Simulation summary

We ran r2SCAN (VASP) on Au on Ag's site at the coherent twin boundary on (111) in Ag (space group Fm3̄m, cubic) (remark: not checked against measurements) and found that its E_seg at the site nearest the fault plane, negative for binding is 0.003 eV and its segregation energy at the lowest-energy site near the fault (negative = bound) is 0.001 eV.
We ran PBEsol on r2SCAN geometries on Ti on Ru's site at the top of the slip by [001] on (110) in RuAl (space group Pm3̄m, cubic) (remark: not checked against measurements; the reference site may not be converged; the straight path's top, though a path that relaxes sideways is lower) and found that its E_seg at the site nearest the fault plane, negative for binding is -0.243 eV and its fault segregation energy on the r2SCAN ground-state site near the fault, not the most stable site in this method, negative means binding is -0.117 eV.